* low-density amorphous InGaZnO₄ (5.24 g/cm³), nearest metal to an H on metal at an O vacancy holding one H (charge -1; with two electrons trapped on metals): DFT (r2SCAN) (remark: such values missed their lab check; a learned potential made the glass; some sites may ionize in a larger cell; most sites are probably less stable than at charge +1) average magnitude of C_Q(⁶⁷Zn) over 8 such Zn sites 28.4 MHz, smallest absolute ⁶⁷Zn quadrupole coupling constant C_Q among 8 sites occupied by Zn 15.7 MHz, upper end of the range of ⁶⁷Zn C_Q magnitudes across 8 sites occupied by zinc 51.8 MHz, ⁶⁷Zn C_Q magnitude std. dev. (1σ, 8 Zn sites) 12.7 MHz